- Ag4O5Te (I4/m): r²SCAN (remark: may be too low, without LO-TO splitting) highest phonon frequency 761 cm-1
- BaCa2P2 (P-3m1), at 600 K: r2SCAN+rVV10 lattice thermal conductivity within one 100 nm grain (a) 1.7 W/(m K), lattice thermal conductivity within one 100 nm grain (b) 1.7 W/(m K), lattice thermal conductivity within one 100 nm grain (c) 1.2 W/(m K)
- Ca4Nb2O9 (P21/c): r²SCAN static permittivity 35.9; vs measured: Ca4Nb2O9 (phase not stated): static permittivity = 28 (ceramic, microwave frequency)
- CaRh2Ge2 (I4/mmm), holes: r2SCAN with spin–orbit coupling (remark: The undoped crystal's own electrons and holes change the coefficient by 10 μV/K or more up to 10²¹ per cm³ at 300 K, up to 10²¹ at 600 K and up to 10²¹ at 900 K, and the second set's often at heavier doping and lower temperature too. Those values hang on the overlap, and on giving electrons and holes the same relaxation time. HSE06 gives these bands no gap) Seebeck coefficient at 900 K (doping 1e+18 per cm³) 1 μV/K, Seebeck coefficient at 900 K (doping 1e+19 per cm³) 1 μV/K, Seebeck coefficient at 900 K (doping 1e+20 per cm³) 1 μV/K, Seebeck coefficient at 900 K (doping 1e+21 per cm³) 1 μV/K